Simulation summary

compound & symmetry & system & theory & remark & result \\
\hline
amorphous In2O3 & - & O atom (bonded to 4 In; 3.77 Å from the defect) at interstitial H (charge -1; as H on metal; nearest metals In at 1.9 Å, In at 2.0 Å, In at 2.8 Å, In at 3.0 Å and In at 3.3 Å) & HSE06 on r2SCAN geometries & such values missed their lab check; a learned potential made the glass; usually not the lowest form at this charge & oxygen-17 quadrupolar coupling C_Q 2.10 MHz \\
silicon in place of an copper atom in amorphous Cu$_{50}$Zr$_{50}$ & - & arithmetic mean over sites & PBEsol on r2SCAN geometries & not checked against measurements; a learned potential made the glass & substitutional defect formation energy (bulk Si and bulk Cu reservoirs) -1.49 eV \\
corundum (Al$_2$O$_3$) & - & point defect C$_{O}$, μ$_{tot}$(q = +6) = 0 μB, μ$_{tot}$(q = +5) = 1 μB, q = +5 in a metastable atomic configuration & DD-r2SCAN & it has rearranged away from the named sites; one charge is never the lowest (negative U); the same atoms are lower as another defect; an unsure charge correction; such values missed their lab check & classical (Franck-Condon) emission energy for radiative electron capture at charge +6 4.40 eV; vertical optical ionization energy, electron to the conduction band, initial charge state +5 8.32 eV; vertical photoluminescence energy for hole capture at charge +5 1.83 eV; vertical valence-band-to-defect transition energy, initial charge +6 5.75 eV \\
bare tetragonal SrTiO3(001), SrO-ended & - & ordered monolayer of the carboxylic acid C19H38O2 (R-COOH → RCOO* + H*, R = octadecyl, H* on a surface anion) & rev-vdW-DF2 & not checked against measurements; a small difference, which magnifies errors & reaction energy per additional molecule as coverage goes from 3.30 to 4.95 nm⁻² (negative if favourable) -2.9 eV \\
MoP & P-6m2 & C migration by the interstitial mechanism, at the highest saddle for diffusion within the (001) plane, C next to 2 P and 2 Mo & r2SCAN meta-GGA & - & net Bader charge of carbon -1.45 e; C Bader volume 9.4 Å3 \\
a-InGaZnO (In:Ga:Zn = 2:1:2) & - & O atom (bonded to 1 In, 1 Ga and 1 Zn; 2.46 Å from the defect) at interstitial H (charge +1; as a hydroxyl; nearest metals Zn at 2.3 Å, Ga at 2.5 Å, Zn at 2.5 Å, In at 2.7 Å and Ga at 2.9 Å) & r2SCAN meta-GGA & not checked against measurements; a learned potential made the glass; without the cell's charged background, about 0.2 eV higher per unit of positive charge; with the core hole its sign may differ & initial-state O 1s binding energy relative to the average for oxygen in the defect-free film -0.02 eV; defect-induced initial-state shift in the O 1s binding energy of the same atom 0.23 eV \\
a-Ga$_2$O$_3$ & - & O atom (bonded to 3 Ga; 2.83 Å from the defect) at an O vacancy holding one H (charge -1; as H on metal; the missing O was bonded to 3 Ga; nearest metals Ga at 2.0 Å, Ga at 2.0 Å, Ga at 2.6 Å, Ga at 2.7 Å and Ga at 3.0 Å) & LAK on r2SCAN geometries & such values missed their lab check; a learned potential made the glass; metals trap two of the electrons & oxygen-17 quadrupolar coupling C_Q 4.84 MHz \\
HfO$_2$(001) (monoclinic, clean surface) & - & C atom (bonded to 2 F and C) of intact adsorbed hexafluorobutadiene, adsorbed at an areal density of 0.95/nm² & r2SCAN ΔSCF on r2SCAN+rVV10 geometries & its lab check passed, but had no case like this; the surface is metastable, as it has a lower form; at best metastable, as a reacted form is lower; a bond of the surface opens & C 1s BE (vs. E$_{vac}$ of the adsorbate-free surface, one-point calibration to experiment) 295.42 eV \\